{"formula": "Hf3 Se8 Te2 Ti2", "case": "Sb_Se defect (site 1 of 8) in a sheet, 1/16 substitution", "xc": "HSE", "remark": "doubtful: it includes the strain energy of another functional's geometry", "substitution energy [eV]": 2.23}
{"formula": "Al1 Mo1 Ti1 W1(110) surface", "sg": "F4̄3m", "case": "6.6-Å-thick slab", "xc": "SOGGA", "remark": "doubtful: it includes the strain energy of another functional's geometry", "surface energy [J/m²]": 2.57}
{"formula": "SnGeTe3", "sg": "Ima2", "case": "(010) surface, 6.3 Å film", "xc": "r²SCAN", "density of states within about 0.2 eV of the Fermi level [states/eV per atom]": 0.265}
{"formula": "Mo4 Nb1(100) surface", "sg": "I4/m", "case": "10.6-Å-thick slab", "xc": "r²SCAN", "surface energy [J/m²]": 3.27}
{"formula": "Hf2 Mg3 N6 Zr1", "sg": "C2/m", "xc": "PET-OMat-S (machine-learned potential)", "elastic Debye temperature [K]": 603.8}
{"formula": "Hf1 Te1", "sg": "P6̄m2", "xc": "HSEsol", "density of states within about 0.2 eV of the Fermi level [states/eV per atom]": 0.100}
{"formula": "Al3 As4 Ga1", "sg": "Cm", "xc": "HSE", "calculated widest gap near the Fermi level [eV]": 2.061, "calculated gap between filled and empty levels [eV]": 2.061, "experimental value": "Ga0.25Al0.75As (alloy, F-43m): band gap = 2.0 eV (300 K, indirect, Schottky barrier photoresponse)"}
{"formula": "C1 Ge2 Si3", "sg": "P3m1", "case": "As_Ge defect (site 1 of 2), 1/8 substitution", "xc": "GGA-PBEsol", "density of states within about 0.4 eV of the Fermi level [states/eV per atom]": 0.159}
{"formula": "Ge1 Si2", "sg": "P4₃2₁2", "xc": "GFN1-xTB (tight binding)", "volume [Å³ per atom]": 21.0}
{"formula": "Hf2 S7 Te1 Zr2", "sg": "Pm", "case": "Se_S defect (site 3 of 7), 1/14 substitution", "xc": "PET-OMAD-S (machine-learned potential)", "remark": "doubtful: it includes the strain energy of another functional's geometry", "substitution energy [eV]": 0.41}
{"formula": "Hf2 Mo9 Ti1", "sg": "Immm", "xc": "GGA-PBEsol", "calculated band gap [eV]": 0.00}
{"formula": "Bi1 Hf1 O6 Sr2(010) surface", "sg": "P2₁/c", "case": "11.9-Å-thick slab", "xc": "GGA-PBEsol", "surface energy [J/m²]": 0.74}
{"formula": "CeAl2Ge2", "sg": "P-3m1", "case": "(11-20) surface, 6.4 Å film", "xc": "optB86b-vdW+SOC", "net moment [μB per atom]": 0.19}
{"formula": "Ti1 W3", "sg": "Fm3̄m", "xc": "GGA-PBEsol", "energy of formation [eV per atom]": -0.08}
{"formula": "Ga3 S1 Se2", "sg": "P3m1", "case": "P_S defect (site 2 of 2), 1/6 substitution", "xc": "DFT-LDA", "remark": "doubtful: it includes the strain energy of another functional's geometry", "substitution energy [eV]": 1.85}
{"formula": "Au1 Cu1 In1 Ir1 Sc4", "sg": "P2/m", "xc": "SevenNet-l3i5 (machine-learned potential)", "bulk modulus [GPa]": 80}
{"formula": "Ag1 Cu2 P1 Se4(100) surface", "sg": "I4̄2m", "case": "11.4-Å-thick slab", "xc": "HSE", "calculated band gap [eV]": 1.90}
{"formula": "In3 N2 P1", "sg": "P3m1", "xc": "DFT-LDA", "density of states within about 0.4 eV of the Fermi level [states/eV per atom]": 0.079}
{"formula": "Al9 Co2 Sr1", "sg": "P6/mmm", "case": "Fe_Co defect, 1/4 substitution", "xc": "GGA-PBEsol", "density of states within about 0.4 eV of the Fermi level [states/eV per atom]": 0.272}
{"formula": "Mg4Nb4Fe3RuNi4", "sg": "P-43m", "xc": "PET-OMat-S (machine-learned potential)", "volume [Å³ per atom]": 14.3}
{"formula": "Bi2 Na1 O6 Ru1", "sg": "R3", "case": "v_Bi⁰ defect (site 1 of 2), 30-atom cell, μ_i = μ_i(pure element)", "xc": "PET-OMAD-S (machine-learned potential)", "defect formation energy [eV]": 3.55}
{"formula": "Ag2 Au2 La1 Li3", "sg": "C2/m", "xc": "GGA-PBEsol", "mean distance from Au to its 10 nearest neighbours [Å]": 2.903}
{"formula": "In2NP", "sg": "P3m1", "case": "neutral H interstitial, 32-atom cell, from the pure elements", "xc": "SevenNet-l3i5+D3(BJ) (machine-learned potential)", "defect formation energy [eV]": -0.38}
{"formula": "Co5 Mo1 Pt1 Ta1", "sg": "Amm2", "xc": "SevenNet-l3i5 (machine-learned potential)", "shear modulus (Hill average) [GPa]": 55.14, "Young's modulus (Hill average) [GPa]": 154.2, "Poisson's ratio (Hill average)": 0.398}